{"formula": "the reaction MoCp(CO)2(NO)* → MoCp(CO)(NO)* + CO* on Mo(110) precovered with 1.7 (Cp) per nm²", "case": "1.75 nm² cell", "xc": "harmonic transition-state theory on RPBE//rev-vdW-DF2", "remark": "an adsorbed state may be short-lived; it may split as it lands; may be too fast, as any rise to the separated fragments isn't counted", "base-10 logarithm of the forward reaction rate constant in s⁻¹ at 200 °C": 9.5, "base-10 logarithm of the forward reaction rate constant in s⁻¹ at 300 °C": 10.1, "base-10 logarithm of the forward reaction rate constant in s⁻¹ at 400 °C": 10.6}